| crystal | space group | functional | result |
|---|---|---|---|
| TiGa₂InBr₆ | P-1, No. 2 | r2SCAN+U+rVV10 | cell volume per atom 27.7 Å³/atom |
| PtAg₂Br₅ | Cmcm, No. 63 | r2SCAN+rVV10 | imaginary dielectric function ε2 (interband only) at 3 eV 2.5; imaginary dielectric function ε2 (interband only) at 5 eV 3.3 |